First-principles data

amorphous gallium-zinc oxide (1:5 Ga:Zn), O atom (bonded to 3 Zn; 2.77 Å from the defect) at interstitial H (charge +1; as a hydroxyl; nearest metals Zn at 2.3 Å, Zn at 2.4 Å, Zn at 2.5 Å, Zn at 2.7 Å and Zn at 3.0 Å) by DFT (r2SCAN) (remark: such values missed their lab check; a learned potential made the glass) => NQCC C_Q for ¹⁷O 2.91 MHz, quadrupolar asymmetry parameter η_Q 0.15
initially bare TiN(100), then modified (N replaced by 2 O: 8.4 per nm²), recoil ejection of O from the surface, individual trajectory of oxygen recoiling perpendicularly outward from the very top of the slab, initial kinetic energy 11.01 eV, 2 O–Ti bonds to the surface, 0 K, 0.71 nm² cell by r2SCAN molecular dynamics => magnetic moment from the spin density inside the O's atomic spheres at a simulation time of 4.76 fs 0.00 μB, magnetic moment from the spin density inside the O's atomic spheres at a simulation time of 10.06 fs 0.00 μB, magnetic moment from the spin density inside the O's atomic spheres at a simulation time of 15.39 fs 0.01 μB, magnetic moment from the spin density inside the O's atomic spheres at a simulation time of 23.5 fs 0.95 μB, magnetic moment from the spin density inside the O's atomic spheres at a simulation time of 33.53 fs 1.05 μB, magnetic moment from the spin density inside the O's atomic spheres at a simulation time of 43.43 fs 1.15 μB
SiO₂ (amorphous, free surface OH: 1.4 nm⁻²), etch step (*O)3Si(OH) + HCl(g) → (*O)2SiCl(OH) + *OH (HCl breaking the Si-O back bond), reacting Si initially has O nearest neighbors at 1.62, 1.64, 1.64 and 1.66 Å and loses its bond to the one at 1.66 Å, 1.45 nm² cell by r2SCAN+rVV10 (remark: one patch of a glass that a learned potential made; one site of one small amorphous model; other bonds change too; the surface is metastable, as it has a lower form) => length of the new silicon–chlorine bond in the reaction product 2.05 Å, length of the new oxygen–hydrogen bond in the reaction product 0.96 Å
amorphous In-Ga-Zn oxide (In:Ga:Zn = 5:1:6), In atom (bonded to 5 O at 2.07 to 2.20 Å), defect-free, quenched sample 2 by HSE06 on r2SCAN geometries (remark: such values missed their lab check, which had only other elements; a learned potential made the glass) => indium-115 quadrupolar coupling C_Q 221 MHz
Sc-doped polar orthorhombic Hf₀.₅Zr₀.₅O₂ (Pca2₁) with Sc on 6.25% of cation sites and charge-compensating vacancies on 1.56% of O sites, in-plane lattice fixed to the polar phase's (111) plane at 0% biaxial strain, most stable orientation of this phase, one Hf₁₅Zr₁₅Sc₂O₆₃ special quasirandom structure by r2SCAN+rVV10 => cell volume per cation 33.52 Å3, σ_in-plane, mean (+ tensile, − compressive) 0.2 GPa
rock salt-type GaN:Zn,Mo (6.25% Zn, 2.08% Mo, relative to all cations), cell and ions relaxed to zero stress, single Ga₄₄Zn₃MoN₄₈ SQS cell by r2SCAN+rVV10 (remark: not checked against measurements) => lattice parameter a 4.224 Å
TiSi₂ (titanium disilicide) in #70, off-stoichiometric, +0.2 at.% Si, cell setting with c > b > a by PBEsol + dilute-defect thermodynamics (remark: the same calculation in r2SCAN missed its lab check on diffusion in compounds; a lower path may exist) => Q_2V,eff (∥ b, 300 °C), E_f,2V + E_m,2V 5.25 eV
ZrN in Fm-3m, Na on Zr's site, rich limits set by the pure elements or spontaneous vacancies, ignoring other compounds by RPBE on r2SCAN geometries (remark: not checked against measurements) => solution energy of Na under Zr-rich conditions, relative to bulk Na 1.62 eV, solution energy of Na under N-rich conditions, relative to bulk Na -0.35 eV
Na–Ti pair (neutral atoms, isolated), zero of energy at infinitely separated atoms, lowest electronic state obtained by scalar-relativistic MP2 (remark: not checked against measurements; less sure, as one determinant describes the pair poorly) => V(r = 1.8 Å) 3.093 eV, V(r = 2 Å) 1.783 eV, V(r = 2.2 Å) 1.033 eV, V(r = 2.4 Å) 0.584 eV, V(r = 2.6 Å) 0.329 eV
β-Ga2O3 (C2/m) with Mo on 8.33% of the Ga sites (3.2×10²¹ cm⁻³), periodic array of neutral dopants, site beside 6 O, at the undoped r2SCAN lattice, no spin-orbit coupling by HSE06 on r2SCAN geometries (remark: not checked against measurements) => total spin moment per impurity 3 μB, μ(Mo) 2.55 μB, moment carried by the atoms neighbouring molybdenum 0.09 μB
alpha-alumina in #167, N-N pair (N_O–N_O), charge +1, spin 1/2, about C1 symmetry, nucleus: Al with 5 O at 1.84 to 1.99 Å and 1 N at 1.93 Å, 1.93 Å from the atom with the most spin by hybrid DFT (HSE06) (remark: the sign means little, as η is near 1) => ²⁷Al nuclear quadrupole coupling constant (NQCC) -4.77 MHz, electric field gradient asymmetry parameter 0.94
Si0.5Ge0.5(100)-(2×1), with one H on each dimer atom, band of the Ge-H stretch of GeH bonded to Ge and two Si (2 modes per cell), 1.2 nm² cell by DFT (PBEsol) (remark: not checked against measurements; one random arrangement of the alloy; rough, from few k-points) => I_IR per cell (in-plane, x + y) 77 km/mol
sinoite (disilicon dinitride oxide), vacant O site (Va_O), charge +1, spin 1/2, about Cs symmetry, nucleus: Si with 1 O at 1.62 Å and 3 N at 1.71 to 1.75 Å, 3.0 Å from the atom with the most spin, mean of 2 alike by hybrid DFT (HSE06) (remark: this charge is never the stable one; the isotropic part lacks core polarization) => ²⁹Si Fermi contact term -7.92 MHz, anisotropic ²⁹Si hyperfine constant b (A∥ = a + 2b) -0.93 MHz
K–In pair (neutral atoms, isolated), collision treated classically, repulsive wall only, lowest state found, as a function of relative translational energy by scalar-relativistic CCSD(T) (remark: not checked against measurements) => momentum-transport cross section for collisions at 100 eV 4.54 Å², momentum-transport cross section for collisions at 300 eV 2.64 Å², momentum-transport cross section for collisions at 1000 eV 1.39 Å², momentum-transport cross section for collisions at 3000 eV 0.685 Å²
step in which adsorbed CH₂C(O)CHC(CH)O and adsorbed O react to give adsorbed CH₂C(O)CHC(C)O and adsorbed OH on Mo(111) by rev-vdW-DF2 => breaking C-H bond distance at the TS 1.42 Å, H-O separation at the saddle point for the nascent bond 1.35 Å, rigid-slab imaginary frequency at the first-order saddle point, given as a positive number 1522 cm^-1, net adsorbate charge at the transition state from Bader analysis -3.28 e, ZPE difference between transition state and initial state -0.15 eV
the gas-phase dissociative ionization e⁻ + Mn(EtCp) → Mn⁺ + EtCp + 2 e⁻ by B2GP-PLYP-D3(BJ)//ωB97X-D3(BJ) (remark: not checked against measurements) => thermodynamic energy threshold E_thr at 0 K 9.64 eV
SiO2 on Si(001) (model 2), Si atom (bonded to 1 H at 1.49 Å, 1 O at 1.63 Å and 2 Si at 2.29 to 2.31 Å; bonded to the added H; 2.3 Å into the Si from the interface) at an O vacancy with added H (charge -1; 1.1 Å into the Si from the interface) in a stack by PBEsol ΔSCF on HSE06 geometries (remark: atoms' shifts narrowly missed their lab check; one small model of the interface; the passivant doesn't stay bonded at the defect; the frozen core made Si's shifts 12% too large in test molecules) => Si 2p chemical shift relative to the same atom in the absence of the defect -0.71 eV, initial-state contribution to the Si 2p core-level shift relative to the same atom without the defect -1.02 eV, screening part of the defect-induced Si 2p core-level shift (same atom, with vs. without the defect) 0.31 eV
freestanding HfO₂ membrane with (110) faces and 6 cation layers, derived from the tetragonal P42/nmc polymorph, symmetry-constrained bare 1×2 slab, indexed to a 3.6 × 3.6 × 5.2 Å cell by HSE06 on r2SCAN+rVV10 geometries (remark: not checked against measurements; keeps its phase only while its symmetry is held; the k-mesh can miss a band edge) => E_vac − E_CBM(bulk) averaged over both faces 3.07 eV
rupture of the Si–O bond of SiF₃-OSiH₃ (a molecular model of SiO₂) on water attack assisted by 1,2-diaminoethane in aqueous medium, associative pathway, 3 additional explicit waters, etchant concentration 1 mol/L by ωB97M-V/SMD//B3LYP-D4 (remark: this method missed its lab check; another path, with a much lower barrier, may be taken instead) => Δ‡G at 25 °C (greatest increase from the reactants or any preceding local minimum) 39.0 kJ mol⁻¹, log10(k_Eyring/s⁻¹) per bond at 25 °C with 1 mol/L etchant 6.0
the hcp Ru(0001) / Pd3Si-terminated Fe2P-type Pd2Si(0001) junction, listed from the bottom up, matched at 16:3 surface cells, strained by up to 1.8%, each crystal's close-packed rows turned from the last one's by 21° by DFT (r2SCAN) (remark: an idealized interface) => σ_Bader(Ru, bottom) -0.4 e/nm², net Bader charge per unit area on the top Pd₂Si 0.4 e/nm²
parallel H-MoTe₂ homobilayer along the lateral displacement pathway from AbA BcB to AbA CaC, ε_xx = ε_yy = +1%, atomic planes listed from the bottom, A/B/C for anions and a/b/c for cations by HSE06-D3(BJ) on r2SCAN+rVV10 geometries (remark: not checked against measurements) => Δ(V_vac,top − V_vac,bottom) 113.0 mV, switchable 2D polarisation (half the magnitude of the change in vertical dipole per unit area) 0.500 pC/m
Mg-doped rocksalt Al₀.₇₅Sc₀.₂₅N with 6.25% cation substitution and charge-compensating vacancies on 2.08% of the nitrogen sites, cell and ions relaxed to zero stress, single Al₃₃Sc₁₂Mg₃N₄₇ SQS cell by DFT (LDA) (remark: the same calculation in r2SCAN+rVV10 missed its lab check) => energy difference from the wurtzite phase, E − E_wurtzite 10.0 meV per formula unit
H-elimination step BH₂N(C(CH₃)(NCH₃))(CH₃)(ad) → BHN(C(CH₃)(NCH₃))(CH₃)(ad) + H(ad) on Ni(111) by harmonic transition-state theory on RPBE//rev-vdW-DF2 => log10 of the forward rate constant in s⁻¹ at 200 °C 13.0, log10 of the forward rate constant in s⁻¹ at 300 °C 13.1, log10 of the forward rate constant in s⁻¹ at 400 °C 13.1, log10 of the reverse rate constant in s⁻¹ at 300 °C, per site at unit coverages 8.7, log10 γ at 300 °C, γ = reaction probability per gas-surface collision -2.5
Ru (ruthenium) in #194, Ti substituting for Ru at the basal ⟨a⟩ edge dislocation, dislocation with 1/3⟨11-20⟩ Burgers vector on the (0001) slip plane, line parallel to ⟨1-100⟩, supercell length 9.3 Å per defect along the line by DFT (PBEsol) => distance between Ti and its closest neighboring atom in the bulk 2.65 Å, net charge on the titanium atom from Löwdin population analysis, in the bulk 0.34 e
(Mg, Hf)-codoped wurtzite AlN (12.5% and 12.5% of cation sites, respectively) with the dopants ordered into continuous columns parallel to c, Al₃₆Mg₆Hf₆N₄₈ supercell, cell shape and volume relaxed to zero stress by hybrid DFT (HSE06) (remark: not checked against measurements) => lattice parameter a 3.209 Å, lattice constant c 4.987 Å
amorphous mixed oxide of indium, gallium and zinc in the atomic proportions 2:1:1, O atom (bonded to 2 In and 2 Ga; 2.81 Å from the defect) at an O vacancy holding one H (charge +1; as H on metal; the missing O was bonded to 2 Ga and 1 Zn; nearest metals Ga at 1.8 Å, Zn at 1.9 Å, Ga at 2.6 Å, Ga at 2.7 Å and Ga at 3.7 Å) by DFT (r2SCAN) (remark: such values missed their lab check; a learned potential made the glass) => NQCC C_Q for ¹⁷O -2.68 MHz, quadrupolar asymmetry parameter η_Q 0.83
an O vacancy in amorphous Ga-Zn oxide (Ga:Zn = 2:1), 168-atom sample no. 7, Fermi level at the conduction band minimum, against ½O2 by HSE06 (relaxed in HSE06) (remark: a learned potential made the glass; not checked against measurements; corrected for the glass's own relaxation) => sum of the lowest formation energy and the long-range migration barrier, charge +2 4.80 eV
beta-silicon nitride, interstitial C atom (Cᵢ), net magnetization 1 μB (q = +3), 0 μB (q = +2), metastable geometry for q = +2 by HISS (remark: such barriers missed their lab check, and real ones can be far lower) => ΔE_b for e⁻ capture (Marcus), initial charge state +3 2.10 eV, classical hole capture barrier at charge +2 from the configuration coordinate diagram 0.06 eV, nonradiative hole capture barrier in the Marcus approximation, charge state +2 before capture 0.05 eV
pristine Mo(110) compared to a-SiO₂ with a surface OH density of 4.1 per nm², initial uptake of trimethylgallium with no inhibitor, precursor pressure of 10 Pa by transition-state theory on r2SCAN+rVV10 (no better than guessing on published processes) (remark: this method missed its lab check on sticking probabilities; first steps on ideal surfaces, not a film's selectivity; one patch of a glass that a learned potential made; the slab has a lower form; this approach missed its lab check on selectivity; uptake on Mo(110) may be too high) => orders of magnitude by which uptake on Mo(110) is faster than on SiO₂ at 150 °C 0.4, orders of magnitude by which uptake on Mo(110) is faster than on SiO₂ at 250 °C 1.1, orders of magnitude by which uptake on Mo(110) is faster than on SiO₂ at 350 °C 1.8
aqueous cleavage of the Si-O bond of SiF2-O in the ring SiF2O(SiH2O)2 (a cluster model of strained SiO2) by HF with H3O⁺, 3 additional explicit water molecules, 1 M preassociated etchant, associative pathway by PBE0-D3(BJ)/SMD//B3LYP-D4 (remark: this method missed its lab check; the change with temperature is unreliable) => lg(k/s⁻¹) per bond from Eyring theory at 80 °C and c(preassociated etchant) = 1 mol/L 1.3
the gas-phase reaction Ru(hfac)2(CO)2 → Ru(hfac)2(CO) + CO, hfac: hexafluoroacetylacetonate by a collision-limit estimate on ωB97M-V//PBE0-D3(BJ) with Lindemann falloff (remark: not checked against measurements) => lg(k_upper / s⁻¹) at 300 °C, 100 Pa of N₂ 3.0
the reaction SiHF3* → SiHF2* + F* on Si-terminated Mo3Si(110) by RPBE//rev-vdW-DF2 (remark: not checked against measurements) => surface reaction energy ΔE, each adsorbate in its own cell -0.13 eV